Simulation summary

monoclinic HfO2 (P21/c), N on O's site next to N on O's site, in its lowest form at each charge | DD-r²SCAN (remark: the supercell may bias an open shell's anisotropy; not checked against measurements) | rate of change of the formation energy with equibiaxial tensile strain in (001), charge +3, Fermi level at the top of the valence band -23 meV/% | formation energy strain slope, uniaxial tension ∥ [100], q = +3, EF − E_VBM = 0 42 meV/%